{"compound": "gas-phase dissociation n-Si4H10 → SiH3SiHSiH2SiH3 + H", "system": "parent molecule: tetrasilane", "method": "CCSD(T)//ωB97X-D3(BJ)", "remark": "not checked against measurements", "bond dissociation energy at 0 K [eV]": 3.65}
{"compound": "complexation reaction [MoO₂(OH)₂(H₂O)] + C₆H₆O → [MoO₂(C₆H₅O)(OH)(H₂O)₂] in water", "system": "ligand, in any protonation state: phenolate", "method": "ωB97M-V/SMD//B3LYP-D4 with no outer waters", "remark": "not checked against measurements, and ωB97M-V/SMD's mean absolute error on binding constants is 8.1 log units", "log10 of the equilibrium constant at 25 °C": -3.1, "standard Gibbs energy of reaction at 25 °C [kJ/mol]": 17.9}
{"compound": "gas-phase reaction GeH3Cl → GeH2 + HCl", "method": "CCSD(T)//PBE0-D3(BJ)", "remark": "not checked against measurements", "activation enthalpy at 298 K (one step) [kJ/mol]": 226.2}
{"compound": "the gas-phase dissociation MoCpF2 → MoF2 + Cp", "method": "B2GP-PLYP-D3(BJ)//ωB97X-D3(BJ)", "remark": "not checked against measurements; a ground state's spin is unsure", "bond dissociation energy at 0 K [eV]": 3.70}
{"compound": "Cu", "space_group": "Fm-3m", "system": "N-S pair (interstitial N and S on Cu's site), 108-site supercell", "method": "PBEsol on rescaled r²SCAN geometries", "remark": "not checked against measurements; only an order of magnitude, with no vibrational entropy", "log10 of the equilibrium pairing constant (the pairs' concentration over the product of the lone atoms', all per host atom, in dilute solution at 100 °C)": 2.7, "log10 of the equilibrium pairing constant (the pairs' concentration over the product of the lone atoms', all per host atom, in dilute solution at 400 °C)": 1.9}
{"compound": "SiO₂ (amorphous, OH surface density 4.1/nm²)", "system": "etch step (*O)3Si(OH) + HCOOH(g) → (*O)2Si(OCHO)(OH) + *OH (HCOOH breaking the Si-O back bond), at the Si atom initially coordinated to four O atoms at 1.59, 1.62, 1.64 and 1.65 Å, breaking the 1.62 Å bond, 1.45 nm² supercell", "method": "rev-vdW-DF2//r²SCAN+rVV10", "remark": "not checked against measurements; one patch of a glass that a learned potential made; one site of one small amorphous model; the surface is metastable, as it has a lower form", "adsorption energy before reaction (negative if bound) [eV]": -0.87, "reaction energy (from the separated reactants to the product) [eV]": 0.44, "reaction energy (from the separated reactants to the product, at the best site found) [eV]": -0.94}
{"compound": "H/Si(001)-(2×1) (fully covered apart from the reacting sites)", "system": "band of the twist of SiH2 bonded to Cl and Ge (one mode per cell) at the reacting site after the step SiH2Cl2(g) → SiH2Cl* + Cl* (at the two atoms of one dimer (bare Si and bare Ge)), A_cell = 2.4 nm²", "method": "GGA-PBEsol", "remark": "not checked against measurements; the product may have lower forms", "infrared intensity (per cell, field normal to the surface) [km/mol]": 0.0}
{"compound": "free-standing (110) slab of polar orthorhombic (Pca21) ZrO₂ with 8 cation layers", "system": "polar c axis, coverage of 2 H₂O per 37 Å² on each face", "method": "r²SCAN+rVV10", "remark": "not checked against measurements", "effective coordination number in cation layer 1 (counted from the surface, mean of both faces)": 6.1, "effective coordination number in cation layer 2 (counted from the surface, mean of both faces)": 6.5, "effective coordination number in cation layer 3 (counted from the surface, mean of both faces)": 6.7, "effective coordination number in cation layer 4 (counted from the surface, mean of both faces)": 6.7}
{"compound": "a-In–Ga–Zn–O with cation ratio In:Ga:Zn = 2:1:2", "system": "In atom (bonded to 5 O; to 6 O without the defect; 3.16 Å from the defect) at an O vacancy (charge 0; the missing O was bonded to 2 Ga and 1 Zn; nearest metals Ga at 1.4 Å, Ga at 1.7 Å, Zn at 2.0 Å, Zn at 3.0 Å and In at 3.2 Å)", "method": "r²SCAN", "remark": "such values missed their lab check, which had only other elements; a learned potential made the glass", "quadrupole coupling C_Q of ¹¹⁵In [MHz]": -276, "field-gradient asymmetry η": 0.23}
{"compound": "amorphous InGaZnO4", "system": "Zn atom (bonded to 5 O; to 4 O without the defect; 2.32 Å from the defect) at interstitial H (charge +1; as a hydroxyl; nearest metals Zn at 2.3 Å, Zn at 2.3 Å, Zn at 2.5 Å, In at 2.6 Å and Ga at 2.9 Å)", "method": "HSE06 on r²SCAN geometries", "remark": "such values missed their lab check; a learned potential made the glass", "quadrupole coupling C_Q of ⁶⁷Zn [MHz]": -18.4}
{"compound": "reaction Rh(C2H4)2Cp(g) + 10 O2(g) → Rh(s) + 9 CO2(g) + 9/2 H2(g) + 2 H2O(g)", "method": "optB88-vdW//rev-vdW-DF2", "remark": "this method missed its lab check, putting depositions too far uphill", "electronic reaction energy [eV]": -41.21, "reaction free energy with each gas at 1 bar (200 °C) [eV]": -44.01, "reaction free energy with each gas at 1 bar (300 °C) [eV]": -44.49, "reaction free energy with each gas at 1 bar (400 °C) [eV]": -44.99}
{"compound": "dissociative ionization of gaseous TaH₂Cl₂ into TaH₂Cl + Cl⁺ + 2 e⁻ by electron impact", "method": "ωB97M-V//ωB97X-D3(BJ)", "remark": "not checked against measurements", "thermochemical threshold energy at 0 K [eV]": 18.02}
{"compound": "a single Co adatom on Ru(0001) with Co in a quarter of its top layer", "method": "RPBE", "remark": "not checked against measurements; the added element's arrangement is assumed", "hopping diffusion barrier in the easiest direction [eV]": 0.312}
{"compound": "third transition state in the aqueous cleavage of the Si-O bond of SiF3-OB(OH)2 (a cluster model of borosilicate glass) by acid hydrolysis with H3O⁺", "system": "3 further explicit waters, etchant at 1 mol/L, associative path; at this point: H transfer", "method": "B3LYP-D4/C-PCM", "Si-O distance (bond to the leaving group) [Å]": 1.849, "magnitude of the imaginary frequency [cm-1]": 276}
{"compound": "W-doped Mo(100) (one substitutional dopant, site 4.6 Å below the surface)", "method": "RPBE on rescaled rev-vdW-DF2 geometries", "remark": "the same calculation in rev-vdW-DF2 missed its lab check on pure metals", "substitution energy (W taken from solid W, Mo returned to solid Mo) [eV]": 0.02}
{"compound": "reaction H₂O + SiH₂(OH)(SiH₃) → SiH₂(OH)₂ + SiH₄ in aqueous solution", "system": "undissociated solutes at 1 mol L⁻¹ in pure water, no explicit solvent molecules", "method": "PBE0-D3(BJ)/SMD//B3LYP-D4", "remark": "checked against only a few measurements", "Gibbs energy of reaction at 25 °C [kJ/mol]": -98.7}
{"compound": "one Mo atom on free-standing pristine monolayer MoS₂ in the 1H phase, under 2% biaxial tension", "system": "at the site where it adsorbs", "method": "r²SCAN+rVV10", "remark": "this method missed its lab check", "distance from the sheet's mid-plane [Å]": 2.70}
{"compound": "dissociation of adsorbed SiHCl₃ into adsorbed SiCl₃ and H on W(110)", "method": "harmonic transition-state theory on optB88-vdW//rev-vdW-DF2", "remark": "the same calculation in rev-vdW-DF2 missed its lab check on barriers; it probably has a faster way to split; the saddle is mainly another motion than the bond's breaking", "log10 of the forward rate constant in s⁻¹ (200 °C)": 11.0, "log10 of the forward rate constant in s⁻¹ (300 °C)": 11.2, "log10 of the forward rate constant in s⁻¹ (400 °C)": 11.4, "log10 of the backward rate constant in s⁻¹ (300 °C, per site at unit coverages)": -6.8, "log10 of the reaction probability per collision from the gas (300 °C)": -0.4}
{"compound": "gas-phase process BH₂(NH₃)⁻ → BH₂⁻ + NH₃ (parent anion made up of loosely bound fragments)", "method": "ωB97M-V//ωB97X-D3(BJ)", "remark": "not checked against measurements; a ground state's spin is unsure", "dissociation energy at 0 K [eV]": 2.70}
{"compound": "chlorine substituting for oxygen in amorphous gallium zinc oxide with Ga:Zn = 2:1", "system": "3-fold O site, pre-defect bonds to Ga of 1.84/1.86/1.87 Å", "method": "HSE", "remark": "a learned potential made the glass; not checked against measurements; one site in one model; the ion has left its site, so it's more like an interstitial near a neutral vacancy", "transition level below conduction band (+1/-1) [eV]": 0.58}
{"compound": "gaseous ClNO2", "system": "name: nitryl chloride", "method": "binary-encounter-Bethe (BEB) theory on Hartree-Fock orbitals with an ωB97M-V threshold", "remark": "not checked against measurements", "total electron-impact ionization cross section at 200 eV [Å²]": 5.64, "total electron-impact ionization cross section at 500 eV [Å²]": 3.51, "total electron-impact ionization cross section at 1000 eV [Å²]": 2.18}
{"compound": "amorphous In-Ga-Zn oxide (In:Ga:Zn = 1:1:4)", "system": "O atom (bonded to 1 In, 1 Ga and 2 Zn; 2.62 Å from the defect) at interstitial H (charge -1; as H on metal; nearest metals Zn at 1.6 Å, Zn at 1.7 Å, Zn at 2.9 Å, Ga at 3.2 Å and In at 3.5 Å)", "method": "HSE06 on r²SCAN geometries", "remark": "such values missed their lab check; a learned potential made the glass; usually not the lowest form at this charge; includes a lasting rearrangement of the glass; the sign means little, as η is near 1", "quadrupole coupling C_Q of ¹⁷O [MHz]": -2.67}
{"compound": "interstitial H near the a-HfO₂/a-InGaZn₄O₇ interface", "system": "z = 0.5 Å into a-InGaZn₄O₇ (z = 0 at interface 2), nearest bonded atoms 1 O at q = +1 and 2 Zn at q = -1", "method": "HISS", "remark": "one site in one model; one charge is only metastable; the glass itself may hold the carrier; its depth differs with its charge; the same calculation in HSE06 missed its lab check", "transition level above valence band of amorphous InGaZn4O7 (+1/-1) [eV]": 3.85}
{"compound": "Ru/o-Hf₀.₅Zr₀.₅O₂/Ru stack in short circuit ((111)-oriented Pca2_1 film, (0001)-oriented metal)", "system": "6 cation planes thick, ordered alloy, hcp Ru strained to fit the film, abrupt single-domain model, polarization counted from cubic fluorite, with La in place of all the outermost cations and 1/2 O removed for each outermost cation at its top interface", "method": "PBEsol on r²SCAN+rVV10 geometries", "remark": "not checked against measurements", "difference between the polarities in the two interfaces' mean electron barrier (polarized up minus down) [eV]": -0.22, "energy difference between the polarities (polarized up minus down) [J/m²]": -0.16}
{"compound": "SiI₃ adsorbed on Si-terminated t-WSi₂(112)", "method": "rev-vdW-DF2", "remark": "this method missed its lab check", "formation energy (against HI(g), SiH4(g) and H2(g)) [eV]": -3.61}
{"compound": "AlN(0001), with three F for every four top Al atoms", "system": "surface Al atom (bonded to 3 N and 2 F; 1.7 Å below the surface's top heavy atom; one of 3 alike)", "method": "r²SCAN ΔSCF on r²SCAN+rVV10 geometries", "remark": "its lab check passed, but had no case like this; the slab has an unscreened polarization field; its calibration, in a metal, may not carry over", "core-level Al 2p3/2 binding energy (from the vacuum level, calibrated to one measured line) [eV]": 81.33}
{"compound": "gas-phase dissociative ionization e⁻ + SiCl4(PMe3) → SiCl4⁺ + PMe3 + 2 e⁻", "method": "r²SCAN-D4//ωB97X-D3(BJ)", "remark": "not checked against measurements", "thermochemical threshold energy at 0 K [eV]": 11.35}
{"compound": "zinc oxide", "system": "pair made of the Zn vacancy and F at the O position, charge +1, spin 1, about Cs symmetry, nucleus: Zn with 4 O at 1.94 to 2.01 Å, 2.01 Å from the atom with the most spin, mean of 2 alike, the higher in isotropic coupling's size of 2 such", "method": "HSE", "remark": "the isotropic part lacks core polarization", "principal ⁶⁷Zn hyperfine value (smallest in size) [MHz]": -8.30, "principal ⁶⁷Zn hyperfine value (middle in size) [MHz]": -8.94, "principal ⁶⁷Zn hyperfine value (largest in size) [MHz]": -11.4}
{"compound": "TiO₂ (anatase, 12 f.u.) with 2 of the Ti sites occupied by Lu and 1 of the O sites vacant", "system": "lowest-energy configuration found, zero stress", "method": "GGA-PBEsol", "remark": "the same calculation in r2SCAN+rVV10 missed its lab check; the rutile cell can't hold a distortion that may lower it; these methods wrongly put other TiO2 phases below rutile", "energy relative to the rutile phase [meV per formula unit]": -68.3}
{"compound": "free-standing (111) slab of polar orthorhombic (Pca21) Hf₀.₅Zr₀.₅O₂ with 3 cation layers", "system": "polar axis c, Hf and Zr in alternate planes, in-plane lattice relaxed, with areas as cut, bare", "method": "HSE06 on r²SCAN+rVV10 geometries", "remark": "not checked against measurements; the k-mesh can miss a band edge", "ionisation energy (polarization's positive face) [eV]": 6.92, "ionisation energy (polarization's negative face) [eV]": 8.20, "electron affinity (polarization's positive face) [eV]": 2.08, "electron affinity (polarization's negative face) [eV]": 3.36, "calculated band gap (counting any surface states) [eV]": 4.83}
{"compound": "defective TiO₂ (structure type α-PbO₂) with 1 O missing and 2 Ti substituted by Gd in 8 f.u.", "system": "most stable of the configurations tested, unstressed, P1 space group", "method": "r²SCAN+rVV10", "remark": "not checked against measurements; the α-PbO2-type cell is probably only metastable; the α-PbO2-type cell is partly reconstructed; the α-PbO2-type cell's phonons weren't tested", "shortest lattice constant [Å]": 4.724, "middle lattice constant [Å]": 5.133, "longest lattice constant [Å]": 5.466, "volume per formula unit [Å³]": 33.01, "largest displacement from an ideal site [Å]": 0.99}
{"compound": "amorphous In-Ga-Zn oxide (In:Ga:Zn = 1:2:1)", "system": "O atom (bonded to 1 In, 1 Ga and 1 Zn; 3.64 Å from the defect) at interstitial H (charge -1; as a hydroxyl; nearest metals Ga at 2.4 Å, In at 2.5 Å, Ga at 2.8 Å, Ga at 2.9 Å and In at 3.0 Å)", "method": "HSE06 on r²SCAN geometries", "remark": "such values missed their lab check; a learned potential made the glass; it may ionize in a larger cell; metals trap two of the electrons, and in HSE06 such forms are almost never as stable as charge +1; includes a lasting rearrangement of the glass; the sign means little, as η is near 1", "quadrupole coupling C_Q of ¹⁷O [MHz]": 5.33}